Ca2 Cl7 K3 (I4/mmm)
functional: PBEsol
directionally averaged hole effective mass (harmonic mean): 2.099 m_e

La2 N1 P1 (R$\bar{3}$m), -1% (0001) biaxial strain
functional: PET-OMAD-S (machine-learned potential)
energy difference ΔE with respect to the unstrained lattice: 1.419 meV per atom
mean in-plane stress (negative in compression): -1.060 GPa

HfPtS4 (P2/m)
functional: HSE06
computed minimum direct band gap: 1.841 eV

perovskite KMgF3 (Pm-3m), +1% biaxial strain in the (001) plane
functional: HSE06@PBE
computed band gap: 9.41 eV

B1 Sn1 Ti2 (P6$_{3}$/mmc)
functional: PBE
computed band gap: 0.00 eV

C4 Nb3 Zr1 (R$\bar{3}$m), +1% (0001) biaxial strain
functional: CHGNet 0.3.0 (machine-learned potential)
volume: 11.9 Å³ per atom

C, two-dimensional crystal, in-plane uniaxial ε = +4%, ⊥ shortest lattice translation, other dimensions kept constant
functional: CHGNet 0.3.0 (machine-learned potential)
wavenumber of the lowest-lying optical phonon at the Brillouin zone centre (negative if imaginary): 497.2 cm-1

ordered Hf$_{0.5}$Zr$_{0.25}$Ti$_{0.25}$O$_{2}$ (R3m)
functional: BLYP
directionally averaged hole effective mass (harmonic mean): 0.745 m_e

ordered Si$_{0.5}$Ge$_{0.5}$ (P3m1), -1% strain applied along the [0001] axis
functional: GFN1-xTB (tight binding)
wavenumber of the lowest-lying optical phonon at the Brillouin zone centre (negative if imaginary): 54.39 cm-1

ordered MgS$_{0.5}$Se$_{0.5}$ (P$\bar{4}$m2), +2.4% (001) biaxial strain
functional: GW (G0W0@PBEsol)
computed band gap: 4.13 eV

Ga4SeS3 (P3m1), +0.5% biaxial strain in the (0001) plane
functional: PBE+D3(BJ)
remark: without LO-TO splitting
maximum zone-center phonon frequency (no LO-TO splitting): 346 cm-1

Ga4Al4N5P3 (Pm), -0.75% uniaxial strain along [001]
functional: HSE06
remark: doubtful: the step to a band edge, which was taken from another method's bands, may not hold here
computed band gap: 0.00 eV

Ge1 O7 Sn1 Y2 (Cm), -1.5% (010) biaxial strain
functional: HSE06@PBE
computed band gap: 5.08 eV

Mo1 Ru1 (R$\bar{3}$m)
functional: PBEsol
near-Fermi-level density of states (DOS, window half-width ≈ 0.2 eV): 1.046 states/eV per atom
⟨v$_{F}$⟩: 5.462 10⁵ m/s

Hf1 O6 Zr2 (I4/mmm), pressurized to 12 GPa
functional: AM05
computed minimum direct band gap: 3.742 eV

cubic perovskite PbMoO$_{3}$ (Pm$\bar{3}$m)
functional: PBEsol
near-Fermi-level density of states (DOS, window half-width ≈ 0.2 eV): 0.424 states/eV per atom

TiNbRh4 (F-43m), on the lattice of TiNbCo4
functional: PBEsol
mean distance to the closest neighbouring atom: 2.463 Å
average Rh-site bond length (6 nearest neighbors): 2.332 Å

Cu1 La1 O6 Ti2 (P4/mmm)
functional: r²SCAN+D3(BJ)
remark: doubtful
directionally averaged hole effective mass (harmonic mean): 3.943 m_e

Au1 In2 Sb3 (P$\bar{3}$m1)
functional: PET-MAD-S 1.6 (machine-learned potential)
volume: 26.7 Å³ per atom

FeNi2O3 (P-3m1), +0.8% biaxial strain in the (10-10) plane
functional: PBE
remark: not the ground state
net spin moment: 1.29 μ_B/atom

As1 Ge2 S5 Sb1 (P3m1)
functional: PBE
directionally averaged hole effective mass (harmonic mean): 0.981 m_e

ZrIn8 (I4/mmm)
functional: PET-OMat-S (machine-learned potential)
remark: without LO-TO splitting
maximum zone-center phonon frequency (no LO-TO splitting): 121 cm-1

Hf2 La1 O8 Ta1 (I$\bar{4}$)
functional: r2SCAN
theoretical density: 9.076 g/cm^3
mean distance to the closest neighbouring atom: 2.006 Å
a-axis length: 5.254 Å
c-axis lattice parameter: 10.67 Å
average La-site bond length (8 nearest neighbors): 2.436 Å

Co1 Ni2 Pt1 Si8 (R3m), pressurized to 6 GPa
functional: LAK
near-Fermi-level density of states (DOS, window half-width ≈ 0.4 eV): 0.181 states/eV per atom

Bi8 Se9 (R$\bar{3}$m)
functional: GFN1-xTB (tight binding)
bulk modulus K: 53 GPa

ordered Sn$_{0.25}$Si$_{0.5}$Ge$_{0.25}$O$_{2}$ (C2)
functional: LDA
directionally averaged hole effective mass (harmonic mean): 2.912 m_e

C1 Ga1 W3 (Pm$\bar{3}$m)
functional: PBEsol
near-Fermi-level density of states (DOS, window half-width ≈ 0.2 eV): 0.532 states/eV per atom
Hill-averaged shear modulus G$_{H}$: 114.5 GPa
aggregate Young's modulus Y (VRH): 302.1 GPa
elastic tensor component C$_{11}$: 559.6 GPa
elastic tensor component C$_{12}$: 139.4 GPa
elastic tensor component C$_{44}$: 74.34 GPa

WNb2Mo3Co7 (R3m)
functional: PBEsol
volume: 12.6 Å³ per atom

Pb2ScNbO6 (Pmm2)
functional: PBE
E$_{f}$: -2.26 eV atom⁻¹

Al1 As1 Ga1 N1 (P3m1), +1.2% strain applied along the [11$\bar{2}$0] axis
functional: PBEsol
volume: 16.1 Å³ per atom

ordered In$_{0.25}$Ga$_{0.75}$Te (P3m1), +2% (0001) biaxial strain
functional: PBE+D3(BJ)
volume: 32.0 Å³ per atom

Al3 Ni5 (Cmmm), -3% (001) biaxial strain
functional: EAM (force field)
volume: 10.8 Å³ per atom